Calculated properties

| Crystal | Space group | System | Functional | Remark | Result |
|---|---|---|---|---|---|
| gas-phase ligand exchange SiH(N(CH3)2)3 + AlCl3 → SiHCl(N(CH3)2)2 + Al(N(CH3)2)Cl2 | - | - | PBE0-D3(BJ)//ωB97X-D3(BJ) | not checked against measurements | reaction enthalpy at 298 K 7.0 kJ/mol |
| Al(CH3)F2* → Al(CH3)F* + F* on Rh(100) | - | - | rev-vdW-DF2 | this method puts whole depositions too far uphill | reaction energy (each species adsorbed separately) 0.47 eV |
| O grain-boundary diffusion in the (11-23)[1-100] symmetric tilt GB of HCP Ru | - | - | RPBE | the same calculation in r2SCAN missed its lab check | energy of the substitutional O above the most stable state of O there 0.13 eV; energy of the interstitial O above the most stable state of O there 0.00 eV |
| •Ga≡N3 defect near the interface of SiO2 on polar-face GaN | - | 0.7 Å into the GaN from interface 1, the Ga face, (0001), of GaN against SiO2, total charge 0, reaction: among the atoms of Ga-F + H2O, a step that breaks Ga-O, Ga-F and O-H and forms Ga-O, Ga-O and F-H | r2SCAN meta-GGA | one path at one site in one model; a more direct path may be much lower; an end point may not be fully relaxed; may include a change elsewhere in the stack; not checked against measurements | energy of the transition state relative to the neutral passivated site alone and H2O in the gas -0.13 eV |
| scandium trialuminide | Pm-3m | random substitution of aluminum by phosphorus, 5.8 defects per 100 lattice sites, i.e. 8% of the Al sublattice | r²SCAN on PBEsol geometries | - | rough share of the projected density of states at the Fermi level (on Sc) 63 %; rough share of the projected density of states at the Fermi level (on Al) 32 %; rough share of the projected density of states at the Fermi level (on P) 6 % |
| adsorbate-free AlN(10-10) | - | ordered monolayer of the carboxylic acid C12H24O3 (R-COOH → RCOO* + H*, R = 11-hydroxyundecyl, H* on a surface anion), grafting density 2.59 molecules/nm², 2 per simulation cell | rev-vdW-DF2 | - | number of gauche bonds in the tails 1 per cell; mean number of bonds to the surface 2 per molecule; mean bond length from the molecule's O to the surface's Al 1.88 Å |
| Si0.5Ge0.5(100) with each Si–Ge dimer capped by OH at Si and H at Ge, alternating sides along the row | - | etch step (*GeH)(*Si)2Si(OH) + HF(g) + H2O(g) → (*GeH)(*Si)2SiF + H2O(g) + H2O(g) (HF replacing OH, with H2O as the proton's relay), target Si bound before the step to O at 1.66 Å, Ge at 2.47 Å and two Si neighbours at 2.35 and 2.36 Å, 1.66 Å bond severed, in-plane cell area 1.22 nm² | HSE06-D3(BJ)//r²SCAN+rVV10 with a ωB97M-V cluster correction | r2SCAN+rVV10 missed its lab check on barriers; one random arrangement of the alloy; the saddle covers only part of the step | activation barrier (from the adsorbed state) 0.74 eV; transition-state energy (relative to the separated reactants) -0.50 eV; reverse barrier (from the adsorbed products) 0.73 eV; overall barrier (largest rise from any state to a later one, desorption included) 0.86 eV |
| amorphous Ga-Zn oxide (Ga:Zn = 5:1) | - | Zn atom (bonded to 4 O; 3.20 Å from the defect) at an O vacancy holding two H (charge 0; as two H on metals; the missing O was bonded to 3 Ga; nearest metals Ga at 1.7 Å, Ga at 1.9 Å, Ga at 2.1 Å, Zn at 2.9 Å and Ga at 3.0 Å) | r2SCAN meta-GGA | not checked against measurements; a learned potential made the glass; with the core hole its sign may differ | initial-state Zn 1s binding-energy shift (relative to its element's mean in the defect-free film) 0.12 eV; initial-state Zn 1s binding-energy shift (relative to the same atom without the defect) 0.21 eV |
| Ti2AlC | P63/mmc | Fe substituting for Ti (FeTi) | RPBE on r²SCAN geometries | - | magnetic moment of Fe 1.76 μB |
| isolated Sc atom on free-standing monolayer h-BN with a four-atom hole (one N and its 3 neighbours) passivated by one H on each of its 6 rim atoms | - | - | HSE06+rVV10 on r²SCAN+rVV10 geometries | not checked against measurements; a lower state that displaces an atom of the sheet isn't counted | barrier to pass through the sheet from its deepest site 0.99 eV |
| bilayer of GaSe-type Ga2SeTe (Se-Ga-Ga-Te from the bottom) on ZrSe2 in AbC AccA stacking | - | stacking written from the bottom layer up, anion sites capitalized, lattice mismatch fully accommodated by strain | optB86b-vdW | not checked against measurements; rough, as the gap is nearly or fully closed | electrostatic potential step (vacuum above minus below) 408.1 mV; interlayer shear mode of rigid layers 14.3 cm-1; interlayer breathing mode of rigid layers 28.4 cm-1 |
| hydroxylated monoclinic HfO2(-111), with 2.3 terminal OH and 2.3 bridging OH per nm² | - | O atom (bonded to C; O-C 1.15 Å) of intact adsorbed Cr(CO)6, coverage 0.76 per nm² | PBEsol ΔSCF on r²SCAN+rVV10 geometries | its lab check passed, but had no case like this; a bond of the surface opens | core-level O 1s binding energy (from the vacuum level of the adsorbate-free surface, calibrated to one measured line) 537.99 eV; core-level O 1s binding-energy shift (relative to the substrate's own line) 2.64 eV |
| amorphous In3GaZn2O8 capped with amorphous Al2O3 | - | O atom (bonded to 2 Al at 1.79 to 1.80 Å and 1 Ga at 1.90 Å; 1.3 Å into the amorphous Al2O3 from the interface) in a stack | r²SCAN ΔSCF on HSE06 geometries | atoms' shifts narrowly missed their lab check; one small model of the interface | core-level O 1s binding-energy shift (relative to the mean line inside the amorphous Al2O3) 0.38 eV |
| intermediate in the aqueous cleavage of the Si-O bond of SiH(CH3)2-OSiH3 (a cluster model of a silylated oxide or low-k film) by F⁻ | - | 3 further explicit waters, etchant at 1 mol/L, associative path; at this point: adduct | B3LYP-D4/C-PCM | - | Si-O distance (bond to the leaving group) 1.849 Å; Si-F distance (new bond) 1.886 Å; angle between the new bond and the bond to the leaving group 171 degrees |
| TiSi2 | Fddd | P on Si's site near Si on Ti's site, with a the shortest axis and c the longest | r2SCAN meta-GGA | another form has nearly the same energy | distance from the P defect atom to the nearest Si site of the perfect lattice 0.19 Å |
| Al(N(CH3)2)Cp* → Al(N(CH3)2)* + Cp* on Al/Ru-terminated RuAl(110) (* = adsorbed) | - | - | harmonic transition-state theory on optB88-vdW//rev-vdW-DF2 | the same calculation in rev-vdW-DF2 missed its lab check on barriers; an adsorbate's ring lies on the surface, and has nearly left its metal | log10 of the forward rate constant in s⁻¹ (200 °C) 10.8; log10 of the forward rate constant in s⁻¹ (300 °C) 11.6; log10 of the forward rate constant in s⁻¹ (400 °C) 12.1 |